Computed values

## one additional Ag atom in normal-density a-SiO2 (bond-switching model), for q = +1, averaged over cells with only the lowest-energy site of each counted
DFT (r2SCAN) results
remark: this method missed its lab check; the glass is a bond-switching model
distance from Ag to its nearest atom: 2.40 Å

## ordered In0.25Al0.75As (P-43m), Si(i) center, chemically ordered alloy
G0W0 from r2SCAN + r2SCAN relaxation energies results
remark: a lower state may be missing; not converged with the cell's size; not checked against measurements
transition level above valence band (+2/0): 1.07 eV